{"compound": "silicon vacancy near the interface of SiO2 with the two polar faces of 4H-SiC in model 4", "system": "SiC side of interface 2 between C-face 4H-SiC(000-1) and SiO2, depth 1.3 Å, site with bonds to 4 C", "method": "TASK", "remark": "one site in one model; one charge is only metastable; the defect moves or rebonds away from this site; the same calculation in HSE06 missed its lab check", "transition level above valence band of 4H-SiC (-1/-2) [eV]": 3.27, "transition level above valence band of 4H-SiC (-2/-3) [eV]": 3.52}